Simulation summary

Within r²SCAN+rVV10, a C atom (bonded to H, 2 C and Pt; one of 2 alike) of intact adsorbed Pt(MeCp)Me3 on clean β-Si3N4(0001) surface (coverage = 0.67/nm2) (remark: the surface is metastable, as it has a lower form; partly dissociated, with a bond stretched by over 18%; at best metastable, as a reacted form is lower) is found to have an interatomic distance between bonded C and H atoms of 1.08 Å, a min. C-C bond distance of 1.37 Å, a d_max(C–C) of 1.49 Å, an interatomic distance between bonded C and Pt atoms of 2.51 Å and a z coordinate relative to the highest non-hydrogen atom of the slab without adsorbate of 2.0 Å.
A C atom (in C11H19O2; bonded to 3 H and C; one of 6 alike) of reacted 2,2,6,6-tetramethyl-3,5-heptanedione (enol) (split into C11H19O2 (on Mo) and H (on O)) on Mo(110), with half a layer of O in threefold hollows (2×1) (coverage 0.55 per nm²) was studied in r²SCAN+rVV10 (remark: other products may be lower), where its interatomic distance between bonded C and H atoms equals 1.09 Å, its C-C bond distance equals 1.54 Å and its z coordinate relative to the highest non-hydrogen atom of the slab without adsorbate equals 3.2 Å.
Within r²SCAN+rVV10, a C atom (in C10H10LaO3; bonded to H, 2 C and La; C-C 1.41 to 1.42 Å, C-La 2.83 Å; one of 5 alike) of the adsorbed product of the step O-La(C5H5)2* + O3 → O-La(C5H5)(C5H5O3)* (earlier: LaCp3 binds at O-H and loses Cp as CpH) on α-cristobalite SiO2(101) slab with single (Q3) silanols at a coverage of 4.9 nm⁻² (coverage = 0.61/nm2) (remark: the product may have lower forms) is found to have an interatomic distance between bonded C and H atoms of 1.08 Å and a z coordinate relative to the highest non-hydrogen atom of the slab without adsorbate of 2.2 Å.
A C atom (in C6H16N2Zr; bonded to 3 H and N; one of 2 alike) of the adsorbed product of the step O-H* + O-Zr(NEtMe)3* → (O)2Zr(NEtMe)2* + HNEtMe (earlier: Zr(NEtMe)4 binds at O-H and loses NEtMe as HNEtMe) on hydroxylated hexagonal La2O3(0001), with 10.0 OH per nm² (coverage 0.83 per nm²) was studied in r²SCAN+rVV10 (remark: one of several forms of this termination; the surface is metastable, as it has a lower form; the product may have lower forms), where its interatomic distance between bonded C and H atoms equals 1.10 Å, its interatomic distance between bonded C and N atoms equals 1.45 Å and its z coordinate relative to the highest non-hydrogen atom of the slab without adsorbate equals 2.5 Å.
A C atom (in C3H9Si; bonded to 3 H and Si; one of 2 alike) of reacted SiMe3Cl (split into C3H9Si (on O and Y) and Cl (on Y)) on adsorbate-free Y2O3(111) in the bixbyite structure (coverage = 0.52/nm2) was studied in r²SCAN+rVV10 (remark: other products may be lower), where its interatomic distance between bonded C and H atoms equals 1.09 Å, its interatomic distance between bonded C and Si atoms equals 1.86 Å and its z coordinate relative to the highest non-hydrogen atom of the slab without adsorbate equals 2.7 Å.
Within r²SCAN+rVV10, a C atom (bonded to H and 2 C; C-C 1.39 Å) of intact adsorbed pyridine on bare amorphous Al2O3 substrate (coverage = 0.90/nm2) (remark: one small patch, and a learned potential made the glass; a bond of the surface opens) is found to have an interatomic distance between bonded C and H atoms of 1.08 Å and a z coordinate relative to the highest non-hydrogen atom of the slab without adsorbate of 2.9 Å.
Within r²SCAN+rVV10, a C atom (bonded to H and 2 C, and to Ru of the surface; one of 5 alike) of intact adsorbed NiCp2 on pristine RuAl (110) facet (coverage = 1.00/nm2) (remark: partly dissociated, with a bond stretched by over 18%) is found to have an interatomic distance between bonded C and H atoms of 1.08 Å, a min. C-C bond distance of 1.44 Å, a d_max(C–C) of 1.50 Å, an adsorbate–substrate bond distance d(C–Ru) of 2.20 Å and a z coordinate relative to the highest non-hydrogen atom of the slab without adsorbate of 2.0 Å.
Within r²SCAN+rVV10, a C atom (in CH3; bonded to 3 H, and to Pt of the surface; one of 3 alike) of the adsorbed product of the step AlMe2* → AlMe* + Me* (earlier: AlMe3 monomer dissociates at its bond to Me) on pristine Pt(111) (coverage = 0.94/nm2) (remark: one Me had left the Al atom beforehand, which the equation doesn't show; the program warned about the relaxation's electronic state; the product may have lower forms) is found to have an interatomic distance between bonded C and H atoms of 1.09 Å, an adsorbate–substrate bond distance d(C–Pt) of 2.04 Å and a z coordinate relative to the highest non-hydrogen atom of the slab without adsorbate of 3.2 Å.
Within r²SCAN+rVV10, a C atom (in C2H6InO; bonded to 3 H and C) of the adsorbed product of the step O-InEt2* + H2O → O-InEt(OH)* + C2H6 (earlier: InEt3 binds at O-H and loses Et as C2H6) on hydroxylated wurtzite ZnO(0001) (5.6 bridging OH/nm²) (coverage = 0.92/nm2) (remark: the slab has an unscreened polarization field; the product may have lower forms) is found to have an interatomic distance between bonded C and H atoms of 1.09 Å, a C-C bond distance of 1.53 Å and a z coordinate relative to the highest non-hydrogen atom of the slab without adsorbate of 4.0 Å.
A C atom (in C4H10AlO; bonded to H, O and 2 C) of the adsorbed product of the step AlMe2(OiPr) → AlMe(OiPr)* + Me* on bare Cu(111) (coverage 1.14 per nm²) was studied in r²SCAN+rVV10 (remark: the product may have lower forms), where its interatomic distance between bonded C and H atoms equals 1.10 Å, its interatomic distance between bonded C and O atoms equals 1.44 Å, its min. C-C bond distance equals 1.51 Å, its d_max(C–C) equals 1.52 Å and its z coordinate relative to the highest non-hydrogen atom of the slab without adsorbate equals 3.4 Å.
Within r²SCAN+rVV10, a C atom (in C2H6ClSi; bonded to 3 H and Si; one of 2 alike) of reacted SiMe2Cl2 (split into C2H6ClSi (on O and Zr) and Cl (on Zr)) on bare monoclinic ZrO2(-111) (coverage 0.75 per nm²) (remark: other products may be lower) is found to have an interatomic distance between bonded C and H atoms of 1.09 Å, an interatomic distance between bonded C and Si atoms of 1.84 Å and a z coordinate relative to the highest non-hydrogen atom of the slab without adsorbate of 2.8 Å.
Within r²SCAN+rVV10, a C atom (in C2H3O; bonded to 3 H and C) of reacted acetic acid (split into C2H3O (on Ti) and OH (on Ti)) on pristine Ti(0001) (coverage = 0.84/nm2) (remark: other products may be lower) is found to have an interatomic distance between bonded C and H atoms of 1.10 Å, a C-C bond distance of 1.51 Å and a z coordinate relative to the highest non-hydrogen atom of the slab without adsorbate of 2.9 Å.
Within r²SCAN+rVV10, a C atom (bonded to 3 H and C; one of 6 alike) of intact adsorbed SiH2(NHtBu)2 on Ru(0001)-(1×1)-H with H in all fcc hollows (coverage = 0.63/nm2) (remark: at best metastable, as a reacted form is lower) is found to have an interatomic distance between bonded C and H atoms of 1.09 Å, a C-C bond distance of 1.53 Å and a z coordinate relative to the highest non-hydrogen atom of the slab without adsorbate of 5.8 Å.
A C atom (bonded to 3 H and C) of intact adsorbed butanal on hydroxylated anatase TiO2(001) at a terminal OH coverage of 4.7 nm⁻² (coverage = 0.78/nm2) was studied in r²SCAN+rVV10 (remark: the real surface's full reconstruction is left out; at best metastable, as a reacted form is lower; a bond of the surface opens), where its interatomic distance between bonded C and H atoms equals 1.09 Å, its C-C bond distance equals 1.52 Å and its z coordinate relative to the highest non-hydrogen atom of the slab without adsorbate equals 2.6 Å.
A C atom (in C4H11O3Si; bonded to 3 H and C; one of 2 alike) of the adsorbed product of the step O-Si(OEt)3* + H2O → O-Si(OH)(OEt)2* + EtOH (earlier: Si(OEt)4 binds at O-H and loses OEt as EtOH) on amorphous InGaZnO4 with 6.9 OH groups/nm² (coverage = 0.86/nm2) was studied in r²SCAN+rVV10 (remark: one small patch, and a learned potential made the glass; the surface is metastable, as it has a lower form; the product may have lower forms), where its interatomic distance between bonded C and H atoms equals 1.09 Å, its C-C bond distance equals 1.52 Å and its z coordinate relative to the highest non-hydrogen atom of the slab without adsorbate equals 0.8 Å.
Within r²SCAN+rVV10, a C atom (bonded to H, C and Co, and to Ir of the surface) of intact adsorbed dicobalt hexacarbonyl tert-butylacetylene on pristine Ir(111) (coverage = 0.63/nm2) (remark: partly dissociated, with a bond stretched by over 18%; at best metastable, as a reacted form is lower) is found to have an interatomic distance between bonded C and H atoms of 1.10 Å, a C-C bond distance of 1.48 Å, an interatomic distance between bonded C and Co atoms of 2.00 Å, an adsorbate–substrate bond distance d(C–Ir) of 2.04 Å and a z coordinate relative to the highest non-hydrogen atom of the slab without adsorbate of 2.1 Å.
A C atom (bonded to H and 2 C, and to Co of the surface; one of 2 alike) of intact adsorbed Mo(C6H6)2 on pristine Co(0001) (coverage = 1.19/nm2) was studied in r²SCAN+rVV10 (remark: partly dissociated, with a bond stretched by over 18%), where its interatomic distance between bonded C and H atoms equals 1.09 Å, its C-C bond distance equals 1.46 Å, its adsorbate–substrate bond distance d(C–Co) equals 2.06 Å and its z coordinate relative to the highest non-hydrogen atom of the slab without adsorbate equals 2.3 Å.
Within r²SCAN+rVV10, a C atom (bonded to 2 H, C and S) of intact adsorbed EtSH on monoclinic HfO2(001) hydroxylated to 7.6 bridged OH groups/nm² (coverage = 0.95/nm2) is found to have an interatomic distance between bonded C and H atoms of 1.09 Å, a C-C bond distance of 1.52 Å, an interatomic distance between bonded C and S atoms of 1.83 Å and a z coordinate relative to the highest non-hydrogen atom of the slab without adsorbate of 2.4 Å.
A C atom (bonded to 2 H, N and C; C-N 1.49 Å, C-C 1.52 Å; one of 2 alike) of intact adsorbed SiH2(NEt2)2 on bare Pnma-NiSi(010) (shortest cell edge along b) (coverage = 0.44/nm2) was studied in r²SCAN+rVV10 (remark: the thin slab distorts; the surface is metastable, as it has a lower form), where its interatomic distance between bonded C and H atoms equals 1.09 Å and its z coordinate relative to the highest non-hydrogen atom of the slab without adsorbate equals 2.5 Å.
Within r²SCAN+rVV10, a C atom (in C2H5Zn; bonded to 3 H and C) of the adsorbed product of the step ZnEt2 → ZnEt* + Et* on pristine InAs (110) facet (coverage = 0.64/nm2) (remark: the product may have lower forms) is found to have an interatomic distance between bonded C and H atoms of 1.09 Å, a C-C bond distance of 1.53 Å and a z coordinate relative to the highest non-hydrogen atom of the slab without adsorbate of 3.2 Å.
A C atom (in C4H10AlO; bonded to 3 H and C; one of 2 alike) of reacted AlMe2(OiPr) (split into C4H10AlClO (with Cl from the slab, with no bond to the surface) and CH3 (on Ge)) on Cl/Si0.5Ge0.5(100)-(2×1) with two Cl per dimer, one on each atom (coverage = 0.82/nm2) was studied in r²SCAN+rVV10 (remark: one random arrangement of the alloy; other products may be lower), where its interatomic distance between bonded C and H atoms equals 1.09 Å, its C-C bond distance equals 1.52 Å and its z coordinate relative to the highest non-hydrogen atom of the slab without adsorbate equals 3.0 Å.